First-principles data

Formula & Space group & System & Method & Remark & Formation energy [eV] \\
\hline
orthorhombic AuBa₅Rh₂ & Fmmm, #69 & neutral Rh self-interstitial, 32-atom cell, from the pure elements & DFT-LDA & doubtful: it includes the strain energy of another functional's geometry & 0.51 \\
orthorhombic HfSiW & Pnma, #62 & neutral W vacancy, 24-atom cell, from the pure elements & r2SCAN meta-GGA & - & 2.27 \\
trigonal GeTaTi & P31m, #157 & neutral Ge vacancy (9-fold site), 27-atom cell, from the pure elements & PET-OMAD-S (machine-learned potential) & - & 3.32 \\
monoclinic Ca₄O₁₁Ti₄ & Pm, #6 & neutral Ti vacancy (5-fold site), 38-atom cell, from the pure elements & DFT (PBEsol) & - & 3.49 \\
Al4AsSb3 & I-42m & neutral Sb vacancy (site 3 of 3), 32-atom cell, from the pure elements & optB86b-vdW & doubtful: it includes the strain energy of another functional's geometry & 3.32 \\
tetragonal MgPd₆W & P4/mmm, #123 & neutral Mg vacancy, 32-atom cell, from the pure elements & HSE06 hybrid DFT & doubtful: it includes the strain energy of another functional's geometry & 3.14 \\
SrMg6Al2 & P4/mmm & neutral N interstitial, 72-atom cell, from the pure elements & r2SCAN meta-GGA & - & -1.12 \\
HfI3 & P-31m & neutral Hf vacancy, 24-atom cell, I-rich & HSE06+D3(BJ) & doubtful: it includes the strain energy of another functional's geometry & -4.81 \\
trigonal ordered Na₀.₅Li₀.₅BeAs & P3̄m1, #164 & neutral As-on-Be antisite, 54-atom cell, from the pure elements & DFT (PBEsol) & doubtful & 2.24 \\
hexagonal AlCdLa₃S₇ & P6₃, #173 & neutral Li at an interstitial site, 24-atom cell, from the pure elements & N12 & doubtful: it includes the strain energy of another functional's geometry & 0.00 \\
rhombohedral AuPd₆Sn₁₂ & R3̄, #148 & neutral Au-on-Pd antisite, 38-atom cell, from the pure elements & r2SCAN meta-GGA & - & 0.69 \\
monoclinic NbO₅Ta & C2, #5 & neutral Ta-on-Nb antisite, 28-atom cell, from the pure elements & vdW-DF & doubtful: it includes the strain energy of another functional's geometry & -0.78 \\